First-principles data

At the r2SCAN level, an In atom (with a share of the trapped electrons; neighbours O at 2.08, 2.12, 2.22 and 2.33 Å; nearest metal In at 2.79 Å; 2.96 Å from the defect) at interstitial H (charge -1; as a hydroxyl; nearest metals Zn at 2.4 Å, Zn at 2.5 Å, Zn at 2.6 Å, Zn at 2.6 Å and Zn at 2.7 Å) in amorphous In-Zn-O with In:Zn = 1:3 (remark: not checked against measurements; a learned potential made the glass; it may ionize in a larger cell; metals trap two of the electrons, and in HSE06 such forms are almost never as stable as charge +1; without the cell's charged background, about 0.2 eV higher per unit of positive charge; with the core hole its sign may differ) shows an initial-state In 1s binding-energy shift (relative to its element's mean in the defect-free film) of 0.38 eV and an initial-state In 1s binding-energy shift (relative to the same atom without the defect) of 0.09 eV.
According to PBEsol, the band of the bend of OH bonded to two Al (the 3rd highest in wavenumber of 3 such; one mode per cell) at the reacting site before the step O-H* + MoCl5 → O-MoCl4* + HCl on hydroxyl-terminated α-Al2O3(0001) (15.3 μ-OH/nm²) (1.4 nm² per periodic cell) (remark: such values missed their lab check in r2SCAN+rVV10; less sure, as it couples to atoms that were held) has a harmonic wavenumber of 737 cm-1.
According to binary-encounter-Bethe (BEB) theory on Hartree-Fock orbitals with an ωB97M-V threshold, gaseous HfF2(NMe2)2 (name: bis(dimethylamido)difluorohafnium) (remark: not checked against measurements; Hartree-Fock's electronic state may differ from DFT's) has a total electron-impact ionization cross section at 70 eV of 19.7 Å², a total electron-impact ionization cross section at 100 eV of 19.8 Å², a total electron-impact ionization cross section at 200 eV of 16.5 Å², a total electron-impact ionization cross section at 500 eV of 10.1 Å² and a total electron-impact ionization cross section at 1000 eV of 6.21 Å².
According to scalar-relativistic r2SCAN, the isolated neutral H–Pt diatomic system (positive sign corresponds to δ+ on Pt, lowest electronic state obtained) has a dipole moment (0.07 Å apart) of 0.03 D, a dipole moment (0.1 Å apart) of 0.03 D, a dipole moment (0.125 Å apart) of 0.03 D, a dipole moment (0.15 Å apart) of 0.04 D, a dipole moment (0.2 Å apart) of 0.07 D and a dipole moment (0.25 Å apart) of 0.11 D.
At the ωB97M-V/SMD//B3LYP-D4 level, the reaction between Si(OH)3(CH3) and H3PO4 in aqueous solution giving Si(OH)2(CH3)(OP(O)(OH)2) and H2O (1 M undissociated species in pure water, implicit solvent only) (remark: checked against only a few measurements) shows a Gibbs energy of reaction at 25 °C of 0.2 kJ/mol and an electronic energy of reaction of -18.5 kJ/mol.
At the transition-state theory on r2SCAN+rVV10 level, bis(ethylcyclopentadienyl)ruthenium adsorbed on methylated amorphous SiO2 (a model of SiOCH), with 2.8 Si-CH3 and 1.4 OH per nm² (1.45 nm² cell, gas at 10 Pa) (remark: not checked against measurements; one patch of a glass that a learned potential made; the slab may have a lower form) shows a log10 of the equilibrium fractional coverage by the intact molecule, ignoring reactions (250 °C) of -6.1.
At the r2SCAN level, an O atom (bonded to 2 In and 1 Zn; 3.17 Å from the defect) at interstitial H (charge -1; as H on metal; nearest metals In at 1.8 Å, In at 2.1 Å, Zn at 2.2 Å, Zn at 2.8 Å and Ga at 3.0 Å) in amorphous phase of In-Ga-Zn-O with 4:1:1 cation stoichiometry (remark: not checked against measurements; a learned potential made the glass; the structure isn't a minimum in HSE06; usually not the lowest form at this charge; without the cell's charged background, about 0.2 eV higher per unit of positive charge; with the core hole its sign may differ) shows an initial-state O 1s binding-energy shift (relative to its element's mean in the defect-free film) of -0.93 eV and an initial-state O 1s binding-energy shift (relative to the same atom without the defect) of 0.04 eV.
According to scalar-relativistic r2SCAN, the isolated neutral He–Co diatomic system (lowest state found, E(AB) − E(A) − E(B)) (remark: not checked against measurements) has an interaction energy (0.25 Å apart) of 759.1 eV, an interaction energy (0.3 Å apart) of 491.4 eV, an interaction energy (0.35 Å apart) of 329.3 eV and an interaction energy (0.4 Å apart) of 227.9 eV.
At the B2GP-PLYP-D3(BJ)//ωB97X-D3(BJ) level, the MoOCl(NH2)⁺ + O + 2e⁻ channel in electron ionization of gaseous MoO2Cl(NH2) (remark: not checked against measurements) shows a thermochemical threshold energy at 0 K of 14.66 eV.
According to optB88-vdW//rev-vdW-DF2, the reaction Ru(cyclo[C(CHCH3)CHCHCHCH])* → Ru* + cyclo[C(CHCH3)CHCHCHCH]* on Al-terminated RuAl(100) precovered with 7.4 Al per nm² (slab cell with a surface area of 1.07 nm²) (remark: the same calculation in rev-vdW-DF2 missed its lab check on clean surfaces' barriers; a lower path, on which other bonds change too, may exist; only an estimate, as no saddle converged; the clean surface's value is doubtful) has an energy of the transition state less that on the clean surface, both relative to the gas of -0.25 eV.
According to scalar-relativistic r2SCAN, an isolated pair of neutral Ga and Ir atoms (lowest electronic state found, spin-unrestricted) has an expectation value of S² (0.8 Å apart) of 0.00, an expectation value of S² (0.9 Å apart) of 0.00, an expectation value of S² (1 Å apart) of 0.00, an expectation value of S² (1.1 Å apart) of 0.00, an expectation value of S² (1.2 Å apart) of 0.00 and an expectation value of S² (1.3 Å apart) of 0.01.
At the PBEsol level, wz-GaN:Mg,Ta with 8.33% Mg and 4.17% Ta as percentages of all cation sites (zero external stress, random alloy modelled by one Ga42Mg4Ta2N48 SQS) (remark: not checked against measurements) shows a longitudinal sound speed along c at open circuit of 7.52 km/s.
At the r2SCAN+rVV10 level, a free-standing (101) film of 8 cation layers cut from polar orthorhombic (Pca21) HfO2 (polar axis c, in-plane lattice relaxed, with areas as cut, bare, faces named by its polarization as cut) (remark: not checked against measurements; the film left that phase as it relaxed, and what it became depends on the search) shows a mean bond length of O bound to 2 cations (at the polarization's negative face) of 2.00 Å, a mean Bader charge of O bound to 2 cations (at the polarization's negative face) of -1.26 e, a mean bond length of O bound to 3 cations (at the polarization's negative face) of 2.10 Å and a mean Bader charge of O bound to 3 cations (at the polarization's negative face) of -1.30 e.
At the HSE06//r2SCAN+rVV10 level, one adsorbed Ag atom on the bare (10-10) surface of AlN (remark: the same calculation in r2SCAN+rVV10 missed its lab check on barriers) shows a hopping diffusion barrier in the easiest direction of 0.292 eV and a hopping diffusion barrier in the second easiest direction of 0.613 eV.
According to RPBE on rescaled rev-vdW-DF2 geometries, Cu in place of one Ta atom 3.3 Å below the Si-terminated TaSi2(10-12) surface (remark: the same calculation in rev-vdW-DF2 missed its lab check on pure metals) has a substitution energy (Cu taken from solid Cu, Ta returned to solid Ta) of 2.64 eV and a segregation energy (from the like site 4.2 Å deep, negative if this site is favored) of -0.60 eV.
According to CCSD(T)//ωB97X-D3(BJ), the gas-phase dissociative electron attachment e⁻ + YH(OMe)2 → Y(OMe)2⁻ + H (remark: not checked against measurements) has a thermochemical threshold energy at 0 K of 1.99 eV.